Computed values

DFT-PBEsol predicts that Ru4 cluster adsorbed on monolayer WSe2 (not reacted with the substrate) (remark: the same calculation in r2SCAN+rVV10 missed its lab check) has an energy of the heaped or upright form less the flat-lying form of -1.17 eV.
rev-vdW-DF2 predicts that Cu_5 on Si(111) terminated with 1 ML CH3, counted as one CH3 per top Si atom (not reacted with the substrate) (remark: the same calculation in r2SCAN+rVV10 missed its lab check; may include a change of the surface itself; the flat form may be barely stable, or a saddle) has an energy of the heaped or upright form less the flat-lying form of -0.11 eV.
rev-vdW-DF2 gives 2-atom Al nanocluster on ML h-BN (not reacted with the substrate) (remark: the same calculation in r2SCAN+rVV10 missed its lab check) an energy of the heaped or upright form less the flat-lying form of 0.29 eV.
r2SCAN+rVV10 predicts that Cu_3 supported on β-Si3N4 (10-10) with 4.5 NH2 per nm² and 4.5 NH per nm² (not reacted with the substrate) (remark: this method missed its lab check; may include a change of the surface itself) has an energy of the heaped or upright form less the flat-lying form of -0.02 eV.
DFT-PBEsol gives Rh_5/α-MoO3(010) (clean surface) (not reacted with the substrate) (remark: the same calculation in r2SCAN+rVV10 missed its lab check; an atom lies within the surface) an energy of the heaped or upright form less the flat-lying form of -0.36 eV.
DFT-PBEsol gives W_4/α-cristobalite SiO2(101) with 4.9 single Si–OH groups per nm² (not reacted with the substrate) (remark: the same calculation in r2SCAN+rVV10 missed its lab check; may include a change of the surface itself; rests on an intact structure that is metastable against reacting with the surface) an energy of the heaped or upright form less the flat-lying form of 0.32 eV.
rev-vdW-DF2 predicts that Mn4 cluster adsorbed on monolayer WS2 (not reacted with the substrate) (remark: the same calculation in r2SCAN+rVV10 missed its lab check) has an energy of the heaped or upright form less the flat-lying form of -0.61 eV.
rev-vdW-DF2 gives a 5-atom In cluster on hydroxylated α-Al2O3(0001), with 15.3 bridging OH per nm² (unreacted with the surface) (remark: the same calculation in r2SCAN+rVV10 missed its lab check; the flat form isn't level) an energy of the heaped or upright form less the flat-lying form of -0.05 eV.
RPBE predicts that a 6-atom Mo cluster on bare TiN(111), ending in Ti (unreacted with the surface) (remark: the same calculation in r2SCAN+rVV10 missed its lab check; a larger cell may hold a lower, longer shape; the slab's magnetism may be an artefact) has an energy of the heaped or upright form less the flat-lying form of 0.97 eV.
DFT-PBEsol gives a 2-atom Ir cluster on bare RuO2(110) (unreacted with the surface) (remark: the same calculation in r2SCAN+rVV10 missed its lab check; includes a change of the slab's own moment; rests on an intact structure that is metastable against reacting with the surface; the slab's magnetism may be an artefact) an energy of the heaped or upright form less the flat-lying form of 1.79 eV.
r2SCAN+rVV10 gives a 5-atom Ti cluster on a free monolayer of MoS2, with one top S in 16 missing (unreacted with the surface) (remark: this method missed its lab check; rests on an intact structure that is metastable against reacting with the surface; the flat form isn't level) an energy of the heaped or upright form less the flat-lying form of 0.58 eV.
r2SCAN+rVV10 gives a 4-atom Co cluster on bare β-Mo2N(001) (unreacted with the surface) (remark: this method missed its lab check; rests on an intact structure that is metastable against reacting with the surface; the program warned about an electronic state; the slab's magnetism may be an artefact) an energy of the heaped or upright form less the flat-lying form of 1.23 eV.
RPBE predicts that 3-atom rhodium cluster on the (110) surface of tungsten (not reacted with the substrate) (remark: the same calculation in r2SCAN+rVV10 missed its lab check) has an energy of the heaped or upright form less the flat-lying form of 3.42 eV.
DFT-PBEsol gives a 4-atom Al cluster on bare GaN(10-10) (unreacted with the surface) (remark: the same calculation in r2SCAN+rVV10 missed its lab check) an energy of the heaped or upright form less the flat-lying form of 1.76 eV.
rev-vdW-DF2 gives a 5-atom silver nucleus on the graphene surface (not reacted with the substrate) (remark: the same calculation in r2SCAN+rVV10 missed its lab check; the program warned about an electronic state) an energy of the heaped or upright form less the flat-lying form of 0.18 eV.
r2SCAN+rVV10 predicts that a supported Rh_6 cluster on bare θ-TaN(0001), Ta-terminated (not reacted with the substrate) (remark: this method missed its lab check; a larger cell may hold a lower, longer shape; the program warned about an electronic state; the slab's magnetism may be an artefact) has an energy of the heaped or upright form less the flat-lying form of 4.07 eV.